Simulation summary

Q: What does a symmetry test for piezoelectricity give for ordered Sr0.5Ca0.5I0.5Br1.5 (#14)?
A: The maximum piezoelectric energy-harvesting FOM (e31,f)²/(ε_0ε_r) is 0.0 GPa, the hydrostatic piezoelectric strain constant is 0.0 pC/N, the maximum shear piezoelectric coefficient is 0.0 pC/N and the largest squared coupling factor of the thickness-shear mode is 0.0 %.

Task: estimate the a symmetry test for piezoelectricity result for NaBaCoH6 (#129).
Answer: maximum piezoelectric energy-harvesting FOM (e31,f)²/(ε_0ε_r) 0.0 GPa, hydrostatic piezoelectric strain constant 0.0 pC/N, maximum shear piezoelectric coefficient 0.0 pC/N and largest squared coupling factor of the thickness-shear mode 0.0 %

Task: estimate the a symmetry test for piezoelectricity result for ordered Rb0.5Li0.5Cl (#63).
Answer: maximum piezoelectric energy-harvesting FOM (e31,f)²/(ε_0ε_r) 0.0 GPa, hydrostatic piezoelectric strain constant 0.0 pC/N, maximum shear piezoelectric coefficient 0.0 pC/N and largest squared coupling factor of the thickness-shear mode 0.0 %

Task: estimate the a symmetry test for piezoelectricity result for Hf3GeO8 (#13).
Answer: maximum piezoelectric energy-harvesting FOM (e31,f)²/(ε_0ε_r) 0.0 GPa, hydrostatic piezoelectric strain constant 0.0 pC/N, maximum shear piezoelectric coefficient 0.0 pC/N and largest squared coupling factor of the thickness-shear mode 0.0 %

Q: What does DFT (PBEsol) give for sodium trichlorostannate (NaSnCl3) (#161)?
A: The maximum piezoelectric energy-harvesting FOM (e31,f)²/(ε_0ε_r) is 5.1 GPa.